Simulation summary

compound, space group, theory, result
V2NiRh, I4/mmm, r2SCAN meta-GGA, mean atomic volume 12.5 Å³/atom
C24H16Cl4I2N4O4Ru2, P-1, r²SCAN+rVV10, ⟨q_Bader⟩(Cl) -0.56 e
TiRhSn, P-62m, r2SCAN meta-GGA, reflectance at 450 nm 52 %; reflectance at 550 nm 55 %; reflectance at 633 nm 56 %; reflectance at 650 nm 56 %
monoclinic NaTl₅Br₆, "C2/m, #12", r²SCAN+SOC, valence-band spin-splitting energy 0.00 meV; valence-band linear Rashba/Dresselhaus spin-splitting coefficient 0.00 eV Å; spin splitting ΔCB 0.00 meV; spin-splitting coefficient αCB 0.00 eV Å
triclinic C₇H₈CuIN₂O₂, "P-1, #2", r²SCAN+rVV10, 2p orbital population per N atom (occupied states) 3.6; N 2p-band center vs. VBM (occupied states) -5.96 eV; 1s orbital population per H atom (occupied states) 0.6; H 1s-band center vs. VBM (occupied states) -7.17 eV; 3d orbital population per Cu atom (occupied states) 9.8; Cu 3d-band center vs. VBM (occupied states) -1.20 eV
TiSnBi, Fddd, r2SCAN meta-GGA, perceptual lightness L* 79; CIELAB a* 3; CIELAB b* 1; C* value in CIELAB color space 3
tetragonal Mg₂ZrIn₅, "I4/mmm, #139", r2SCAN meta-GGA, avg. Bader vol. (Mg) 9.2 Å3; avg. Bader vol. (Zr) 18.4 Å3; avg. Bader vol. (In) 29.6 Å3
rhombohedral CaAu₄Ga₂Sn, "R-3m, #166", r2SCAN meta-GGA, modulus of the gallium nuclear quadrupole coupling e²Qq/h 45.7 MHz; highest Ga NQR frequency 22.9 MHz; Sn-site Vzz 0.36 ×10²¹ V/m²; EFG asymmetry parameter η at the Sn site 0.00